When the reaction Mg (adatom) + Ga (top layer) → Mg (top layer) + Ga (adatom) (an adatom's exchange into the top layer) on clean GaP(110) surface (periodic surface cell, 1.25 nm²) is calculated with transition-state theory on r2SCAN+rVV10 (remark: not checked against measurements), the log10[k(400 °C)/s⁻¹] is 4.0, the log10[k(550 °C)/s⁻¹] is 5.7 and the log10[k(700 °C)/s⁻¹] is 6.9.

When adsorbed AlH₂Cl on Ru(0001) is calculated with rev-vdW-DF2, the d_min(Al–Ru), adsorbate Al to surface Ru is 2.52 Å, the d_min(H–Ru), adsorbate H to surface Ru is 1.68 Å, the r(Al–Cl) within the adsorbate is 2.10 Å and the longest aluminum-hydrogen bond length in the adsorbate is 1.93 Å.

We ran r2SCAN with a full core hole on the mean spectrum of 8 random O atoms in non-crystalline InGaZnO₄ formed by cooling at 3 kelvin per picosecond (no defects, quench #2, broadening = 1 eV, energy calibrated to expt. ZnO peak) (remark: such values missed their lab check; a learned potential made the glass) and found that its X-ray absorption onset E_onset at the O K edge (0.25 Mb criterion) is 531.95 eV, its centroid energy of the O K-edge absorption spectrum between 528 and 548 eV is 538.36 eV, its position of the 1st of 2 absorption peaks at the O K edge is 534.1 eV and its O K-edge XAS peak position (peak 2 of 2) is 537.9 eV.

When Ta(HBr)NBr₂* dissociation into TaNBr₂* + HBr* on the nitrogen-terminated (101̄1) surface of ε-TaN is calculated with RPBE//rev-vdW-DF2 (remark: no saddle, as the path falls straight to the products), the barrier along the proposed path, relative to the adsorbed reactant is 0.00 eV.